| formula | symmetry | system | theory | remark | result |
|---|---|---|---|---|---|
| Cs2Ag2ZrTe4 | C222 | v_Te^0 | r2SCAN+rVV10 | - | change in total supercell magnetisation on introducing a vacancy 0.00 μB |
| InAsO3 | R-3 | - | HSE06+D3 | - | volume per atom 15 Å^3/atom |
| ordered Hg0.5Cd1.5Pb | R-3m | - | DFT (r2SCAN) | - | calculated density 10.37 g/cm^3; energy relative to the most stable decomposition products 32 meV atom⁻¹; E_coh 1.52 eV per atom; total DOS at the Fermi energy 0.42 per eV per atom |
| HgInPSe | R3m | - | r2SCAN+rVV10 | - | ΔEf -0.3 eV per atom |
| K3InSb2 | Ibam | - | r2SCAN+rVV10 | - | calculated density 3.39 g/cm^3; energy relative to the most stable decomposition products -9 meV atom⁻¹; E_coh 2.40 eV per atom |
| CdSnAsP | I2_12_12_1 | N_i | the study of a defect (r2SCAN+rVV10, against HSE06's band edges) | - | defect formation enthalpy at mid-gap EF under the growth conditions most favourable to the defect 2.95 eV; midgap interstitial formation energy E_form relative to the elemental phase 1.92 eV |
| ScTaN2 | P63/mmc | - | DFT (r2SCAN) | - | calculated density 9.83 g/cm^3; energy relative to the most stable decomposition products -77 meV atom⁻¹; E_coh 7.26 eV per atom |
| Na3ScBr6 | P-31c | gap: HSE06 | the Bethe-Salpeter equation (on r2SCAN's bands) | - | BSE-calculated electron–hole binding energy of the lowest-lying spin-singlet exciton 1.768 eV; first bright exciton energy above S1 281 meV; splitting between the lowest singlet and the first non-dark singlet 0.000 meV; total oscillator strength of the lowest bright exciton 0.23 per nm³; first bright exciton's oscillator strength in its most strongly absorbed polarisation 0.3 per nm³; exciton singlet–triplet splitting 102.2 meV |
| WMo7 | Im-3m | (211) surface | DFT (r2SCAN) | - | surface energy γ 3.2 J/m^2 |
| Na2GeTeO6 | P-31c | (0001) slab | DFT (r2SCAN) | - | VBM depth below vacuum 5.2 eV |
| ordered Hf0.5Zr0.5O2 | P2_1/c | (11-1) slab | r2SCAN+rVV10 | - | surface energy γ 1.5 J/m^2 |
| Pd2AgAu | R3m | (0001) slab | RPBE | - | RPBE adsorption energy of H 0.35 eV |
| GdNi4In | F-43m | - | DFT (r2SCAN) | - | calculated density 9.77 g/cm^3; energy relative to the most stable decomposition products -10 meV atom⁻¹; E_coh 4.51 eV per atom; total DOS at the Fermi energy 0.65 per eV per atom |
| cadmium phosphorus triselenide | R-3 | - | the study of doping limits (r2SCAN+rVV10, against HSE06's band edges) | - | n-type pinning energy below the CBM 0.56 eV; p-type Fermi-level pinning energy above the valence-band maximum -0.03 eV |
| SrGd2BeO5 | Pnma | - | DFT (r2SCAN) | the magnetic order is undecided | maximum atomic magnetic moment μ_max 6.88 μB; spontaneous magnetization 0.00 T; lowest energy among non-FM spin configurations, referenced to FM -2 meV per magnetic atom |
| Na3Sr3GaSb4 | P6_3mc | - | hybrid DFT (HSE06) | - | volume per atom 33 Å^3/atom |